Computed values

When InGaSe3 (space group P61) (gap: own, wavelength: 589, thickness: 500) is calculated with r2SCAN with independent particles and r2SCANh's gap, where absorption reaches 1 per μm, the photon energy at which absorption reaches 1 per μm is 2.55 eV.
When Gd6WO12 (space group R-3) is calculated with hybrid DFT (HSE06), the static permittivity is 26.
When Li2B2S5 (space group C2/c) is calculated with hybrid DFT (HSE06), the calculated least direct gap is 3.62 eV.
When Mg2ZnTe3 (space group Cmc21) is calculated with r2SCAN+rVV10, the energy of formation is -0.9 eV per atom.
When NdHf2N3 (space group P-3m1) is calculated with DFT (r2SCAN) (remark: 4f moments left out), the net moment is 0.0 μB per atom.
When GaSiAs (space group Imm2) is calculated with r2SCAN+rVV10, the shear modulus is 54 GPa and the Young's modulus is 131 GPa.
In experiments on PbHfS3 (Pnma), the density is 6.84 g/cm³ (orthorhombic, X-ray density). We ran DFT (r2SCAN) on PbHfS3 (space group Pnma) and found that its density is 6.59 g/cm³, its energy above competing phases is -14 meV/atom and its cohesive energy is 4.97 eV/atom.
We ran time-dependent r2SCAN on Sr4ZnIr3O12 (space group P-1) and found that its main peak of electron energy loss by TDDFT is 32.0 eV.
When AuInSe2 (space group I-42m) (gap: HSE06, wavelength: 248, thickness: 500) is calculated with r2SCAN with independent particles and HSE06's gap, where absorption reaches 1 per μm (remark: by direct transitions alone, 0.42 eV above the indirect gap), the photon energy at which absorption reaches 1 per μm is 2.76 eV.
We ran phonons alone in r2SCAN, at 300 K on Cu8Be (space group I4/mmm) and found that its mean free path of electrons at 300 K in r2SCAN, with any correction for spin-orbit coupling is 24.0 nm and its phonon-limited resistivity at 300 K is 3.28 μΩ cm.
When Cs2In4O7 (space group P-31m) is calculated with r2SCAN+rVV10, the volume is 16 Å³ per atom.
When CaAg2O4 (space group I41/a) is calculated with r2SCAN+U, the net moment is 0.0 μB per atom.
When ordered Mg0.4Zn0.6Te (space group C2) is calculated with at 0 K, r2SCAN, the largest clamped Pockels coefficient r is 3.62 pm/V, the clamped n³r in the best direction is 60.3 pm/V and the largest clamped n³r over the permittivity along the field is 6.59 pm/V.
We ran DD-r2SCANH with spin-orbit coupling on lithium aluminum selenide (space group Pna21) and found that its excess of the least direct gap over the band gap by DD-r2SCANH is 0.00 eV.
When beta-PrZnPO (space group R-3m) is calculated with hybrid DFT (HSE06), the volume is 18 Å³ per atom.
We ran r2SCAN+rVV10 on Zr3Cu2O (111) (space group P4132) and found that its surface energy is 1.9 J/m².